compound, symmetry, system, theory, remark, result
HfTaS2Se2, C2/m, -, HISS, -, density of states within about 0.2 eV of the Fermi level 0.292 states/eV per atom
MgAgZn2, I4/mmm, "substitutional gold on the zinc site, on 1 of 16 sublattice sites", GGA-PBEsol, -, substitution energy -0.9 eV
Hf2TaS4Se2, P3m1, "Fe substituting for Ta, 1 in 4", rVV10, -, density of states within about 0.4 eV of the Fermi level 0.238 states/eV per atom
RuRh4Pt4, I4/mmm, -, PET-OMat-S (machine-learned potential), -, elastic constant C44 130.5 GPa; Poisson's ratio (Hill average) 0.305; longitudinal speed of sound in a polycrystal 4.913 km/s; transverse speed of sound in a polycrystal 2.601 km/s; elastic Debye temperature 353.3 K
MgIrRhAl, F-43m, -, LAK, doubtful, density of states within about 0.4 eV of the Fermi level 0.294 states/eV per atom
ilmenite-type ZnGeO3, -, "substitutional cadmium on the zinc site, on 1 of 8 sublattice sites", SOGGA, -, calculated widest gap near the Fermi level 2.232 eV; calculated gap between filled and empty levels 2.232 eV
Fe3Co2, I4/mmm, -, BEEF-vdW, -, magnetic moment 2.3 μB/atom
CaPtSiGe2, I4mm, -, DFT-LDA, doubtful: it includes the strain energy of another functional's geometry, formation energy -0.6 eV/atom